monoclinic trihafnium tetranitride (C2/m, #12), (100) facet, outermost layer half a layer of Hf, subsurface N, from the bulk band edges | HSE06 | EA: 0.76 eV
monoclinic Cd₂Sn₂SbP₃ (C2, #5), (001) facet, outermost layer half a layer of Sb, subsurface Cd, from the bulk band edges | HSE06 | EA: 3.96 eV
C10H12MnN2O6 (C2/c), (100) surface, ending in half a plane of H over H, from the bulk band edges | r²SCAN+rVV10 | EA: 0.98 eV
triclinic CuAuF₅ (P1̄, #2), (011̄) facet, outermost layer F, subsurface F and CuAuF, from the bulk band edges | HSE06 | EA: 6.18 eV
stibnite antimony(III) sulfide (Pnma, #62), (101) facet, outermost layer S, subsurface S, from the bulk band edges | HSE06 | EA: 4.46 eV
Ruddlesden-Popper Ba₃Zr₂S₇ (I4/mmm, #139), (100) facet, outermost layer Ba₃Zr₂S₇, subsurface Ba₃Zr₂S₇, from the bulk band edges | HSE06 | EA: 4.02 eV
tetragonal Ag₃Hg₂In₃Te₈ (P4̄, #81), (001) facet, outermost layer half a layer of Hg, subsurface 2 Te, from the bulk band edges | HSE06 | EA: 4.42 eV
cubic ordered Ga₀.₂₅Al₀.₇₅As (P4̄3m, #215), (110) facet, outermost layer GaAlAs₂, subsurface Al₂As₂, from the bulk band edges | r2SCAN | EA: 4.02 eV
monoclinic Sr₄AlNbO₈ (P2₁/c, #14), (100) facet, outermost layer Sr, subsurface O, from the bulk band edges | r2SCAN | EA: -0.12 eV
Th3N4 (R-3m), (10-11) surface, ending in N over Th, from the bulk band edges | HSE06 | EA: 0.61 eV
GdAlO3 (R-3c), (11-20) surface, ending in 2 O over O, from the bulk band edges | HSE06 | EA: 1.19 eV
monoclinic aluminium niobate (C2/m, #12), (001) facet, outermost layer 2 O, subsurface Al, from the bulk band edges | r2SCAN | EA: 3.53 eV
K3BAs2 (C2/c), (110) surface, ending in KAs over K, from the bulk band edges | HSE06 | EA: 1.22 eV
cubic sodium tetraselenophosphate, (100) facet, outermost layer 2 Se, subsurface Na₃P, from the bulk band edges | HSE06 | EA: 3.88 eV
rhombohedral Ba₃Sc₄O₉ (R3̄m, #166), (011̄2) facet, outermost layer BaO, subsurface O, from the bulk band edges | r2SCAN | EA: 0.28 eV
tetragonal KAgSe (P4/nmm, #129), (110) facet, outermost layer half a layer of Ag, subsurface KSe, from the bulk band edges | r²SCAN+rVV10 | EA: 3.15 eV
hexagonal Mg₈ZnN₆ (P6₃/mcm, #193), (101̄0) facet, outermost layer Mg₃N₂, subsurface Mg₂ZnN₂, from the bulk band edges | r2SCAN | EA: 2.74 eV
CuInSeS (I212121), (011) surface, ending in Cu over S, from the bulk band edges | r2SCAN | EA: 4.99 eV
monoclinic LuYO₂(O₂) (Cm, #8), (100) facet, outermost layer O, subsurface O and Lu, from the bulk band edges | r2SCAN | EA: 2.41 eV
MgCd4S5 (I-4), (132) surface, ending in MgCd4S5 over MgCd4S5, from the bulk band edges | r²SCAN+rVV10 | EA: 4.39 eV
KY(SeO3)2 (Pnma), (100) surface, ending in Se over O, 2 O and Y, from the bulk band edges | HSE06 | EA: 1.25 eV
cubic SiAs₄Se₈ (F4̄3m, #216), (311) facet, outermost layer half a layer of Se, subsurface Si and 2 As, from the bulk band edges | HSE06 | EA: 4.42 eV
orthorhombic BaVOF₄ (Fdd2, #43), (010) facet, outermost layer F, subsurface OF, from the bulk band edges | HSE06 | EA: 2.44 eV
monoclinic ScV₃O₉ (C2/c, #15), (101̄) facet, outermost layer half a layer of O, subsurface VO, O and O, from the bulk band edges | HSE06 | EA: 6.13 eV